Computed values

According to DFT (PBE), α-CsPbI3 (Pm-3m) (at 2 GPa) (remark: without LO-TO splitting) has a maximum zone-center phonon frequency (no LO-TO splitting) of 102 cm⁻¹.

According to PET-OMat-S (machine-learned potential), InGa2Al3N6 (P3m1) (-1% uniaxial strain along [0001]) has an atomic volume of 12 Å3/atom.

At the PBEsol0 level, orthorhombic TiLi8GeO8 (#38) shows a calculated direct band gap of 6.867 eV.

According to r2SCAN meta-GGA, cubic HfO2 (#225) (at 6 GPa) has a hole conductivity effective mass (directional harmonic mean) of 0.707 m_0.